Q: What does r²SCAN give for CrAsSiO (P4/nmm)?
A: The heat of formation is -0.66 eV atom⁻¹.

Q: What does HSE give for ordered PbSe0.5Te0.5 (I-42d)?
A: The heat of formation is -0.32 eV atom⁻¹.

Task: estimate the optPBE-vdW result for Hf2TaAu (P4/mmm).
Answer: heat of formation -0.26 eV atom⁻¹

Q: What does MS2 give for Sr3BrCl5 (Amm2) (remark: doubtful: it includes the strain energy of another functional's geometry)?
A: The heat of formation is -2.57 eV atom⁻¹.

Q: What does optB88-vdW give for Ti2TaSb (P4/mmm)?
A: The heat of formation is -0.24 eV atom⁻¹.

Q: What does vdW-DF-cx give for TlGa3Al2As6 (P3m1) (remark: doubtful: it includes the strain energy of another functional's geometry)?
A: The heat of formation is -0.23 eV atom⁻¹.

Task: estimate the TM result for GaAl2Sb3 (Imm2).
Answer: heat of formation -0.05 eV atom⁻¹

Task: estimate the r²SCAN+SOC result for TiPtAl (P63/mmc).
Answer: heat of formation -0.98 eV atom⁻¹

Q: What does AM05 give for chalcopyrite LiAlTe2?
A: The heat of formation is -0.65 eV atom⁻¹.

Q: What does r²SCAN give for Sn3Ge4S3Se4 (R3m) (remark: doubtful: it relaxed to a cell whose proportions differ from the given one's by over 8%)?
A: The heat of formation is -0.26 eV atom⁻¹.

Task: estimate the optB86b-vdW result for KRhTe2 (P-3m1).
Answer: heat of formation -0.62 eV atom⁻¹

Task: estimate the rVV10 result for Mo3S5Te (Cm).
Answer: heat of formation -0.83 eV atom⁻¹

Task: estimate the MS-B86bl result for In2BiSe (R-3m).
Answer: heat of formation -0.12 eV atom⁻¹

Task: estimate the DFT-LDA result for RbOsF6 (R-3m) (remark: doubtful: it includes the strain energy of another functional's geometry).
Answer: heat of formation -2.33 eV atom⁻¹

Task: estimate the DFT-LDA result for Ag3RhCu6 (Pm) (remark: doubtful: it includes the strain energy of another functional's geometry).
Answer: heat of formation 0.16 eV atom⁻¹

Task: estimate the OFR2 result for A15 Mo3Si (Pm-3n).
Answer: heat of formation -0.31 eV atom⁻¹
Measurements on it find a formation enthalpy of -116.4 kJ/mol, or -0.3016 eV/atom (cubic).

Task: estimate the RPA@r²SCAN result for RbZnP (P63/mmc).
Answer: heat of formation -0.55 eV atom⁻¹

Task: estimate the OFR2 result for ScAgSn (F-43m).
Answer: heat of formation -0.48 eV atom⁻¹

Q: What does RPA@r²SCAN give for Al3BN2As2 (P3m1)?
A: The heat of formation is -0.61 eV atom⁻¹.

Q: What does DFT-LDA give for Cs2PbCl2Br2 (I4/mmm) (remark: doubtful: it includes the strain energy of another functional's geometry)?
A: The heat of formation is -1.72 eV atom⁻¹.

Q: What does DFT-LDA give for L10 MnRh (P4/mmm)?
A: The heat of formation is 0.10 eV atom⁻¹.

Q: What does PET-OMAD-S (machine-learned potential) give for SnZrCl6 (R-3)?
A: The heat of formation is -1.53 eV atom⁻¹.

Q: What does r²SCAN give for NbGe2 (I4/mmm)?
A: The heat of formation is -0.25 eV atom⁻¹.
When NbGe2 (P6222) is measured, the formation enthalpy is -20.8 kcal/mol (298 K).

Task: estimate the DFT-LDA result for ordered Cd0.75Zn0.25Se (I-42m).
Answer: heat of formation -0.57 eV atom⁻¹